First-principles data

We ran BEEF-vdW on Au2AgZn (space group C2/m) and found that its formation energy from the elements is -0.10 eV/atom.
We ran optB88-vdW on SnHgSe2 (space group P6_3mc) (remark: doubtful: it includes the strain energy of another functional's geometry) and found that its formation energy from the elements is -0.15 eV/atom.
When CsRbZnTe (space group F-43m) is calculated with GGA-PBEsol, the formation energy from the elements is -0.48 eV/atom.
We ran GGA-PBEsol on CsGaTe2 (space group P4_2/m) and found that its formation energy from the elements is -0.65 eV/atom.
When Sb2S5 (antimony pentasulfide) (space group C2/c) is calculated with GGA-PBEsol, the formation energy from the elements is 0.07 eV/atom.
When KTl2TaSe4 (space group I-42m) is calculated with DFT-LDA, the formation energy from the elements is -0.76 eV/atom.
When kesterite-type copper zinc germanium selenide is calculated with SCAN (remark: doubtful: it includes the strain energy of another functional's geometry), the formation energy from the elements is -0.40 eV/atom.
We ran r²SCAN+rVV10 on B7NP6 (space group I-4m2) and found that its formation energy from the elements is -0.40 eV/atom.
When InAu2Sb (space group Pmmm) is calculated with OFR2, the formation energy from the elements is -0.13 eV/atom.
When TaCuAl (space group P-62m) is calculated with r²SCAN, the formation energy from the elements is -0.12 eV/atom.
We ran GGA-PBEsol on K5H4Cl (space group Immm) and found that its formation energy from the elements is -0.56 eV/atom.
We ran r²SCAN+SOC on ordered Cs0.5K0.5HI2 (space group I422) and found that its formation energy from the elements is -0.98 eV/atom.
When Sc3GaO (space group Pm-3m) is calculated with HSE (remark: doubtful: it includes the strain energy of another functional's geometry), the formation energy from the elements is -1.56 eV/atom.
We ran r²SCAN+SOC on BaPt3 (space group R-3m) and found that its formation energy from the elements is -0.68 eV/atom.
We ran GGA-PBEsol on SrPtAs (space group I41md) and found that its formation energy from the elements is -1.02 eV/atom.
When Rb2BaPtO4 (space group I-4m2) is calculated with OFR2, the formation energy from the elements is -1.47 eV/atom.
We ran TM on AgZn2Al (space group I-4m2) and found that its formation energy from the elements is 0.02 eV/atom.
When Ti2Pt2InSb (space group I-42d) is calculated with AM05, the formation energy from the elements is -0.75 eV/atom.
We ran rev-vdW-DF2 on ordered Ba0.8Ca0.2Te (space group R-3m) (remark: doubtful: it includes the strain energy of another functional's geometry) and found that its formation energy from the elements is -1.80 eV/atom.
We ran HSE on AgAl7 (space group Fmmm) (remark: doubtful: it includes the strain energy of another functional's geometry) and found that its formation energy from the elements is 0.02 eV/atom.
When ordered Hg0.5Cd0.5Se0.75Te0.25 (space group P-4m2) is calculated with PET-OMat-S (machine-learned potential), the formation energy from the elements is -0.39 eV/atom.
We ran PET-OMAD-S (machine-learned potential) on ZnAg3 (space group Pm-3m) and found that its formation energy from the elements is -0.05 eV/atom.
When La3Al (space group Pm-3m) is calculated with r²SCAN, the formation energy from the elements is -0.23 eV/atom.
When BaSiSe3 (space group C2/m) is calculated with AM05, the formation energy from the elements is -1.21 eV/atom.
When AlN (space group P42/mnm) is calculated with PET-OMAD-S (machine-learned potential), the formation energy from the elements is -1.45 eV/atom. Measurements on AlN (wurtzite, P63mc) find a formation enthalpy of -318.4 kJ/mol (300 K).
When ordered ZnSi0.5Ge0.5N2 (space group Pc) is calculated with r²SCAN+D3(BJ)-ATM (remark: doubtful: it includes the strain energy of another functional's geometry), the formation energy from the elements is -0.68 eV/atom.
When ZnPt2Si2 (space group C2/m) is calculated with MACE-MPA-0 (machine-learned potential), the formation energy from the elements is -0.50 eV/atom.
We ran DFT-LDA on NaSr2RbCl6 (space group R3) (remark: doubtful: it includes the strain energy of another functional's geometry) and found that its formation energy from the elements is -2.39 eV/atom.
When K2InLiTeSe (space group I2_12_12_1) is calculated with HSE, the formation energy from the elements is -0.86 eV/atom.
We ran rVV10 on BiSb3STe5 (space group Pm) and found that its formation energy from the elements is -0.18 eV/atom.
When InAlP2 (space group Pmmn) is calculated with r²SCAN, the formation energy from the elements is -0.21 eV/atom.
When Li2AgBiS4 (space group I-42m) is calculated with r²SCAN, the formation energy from the elements is -0.62 eV/atom.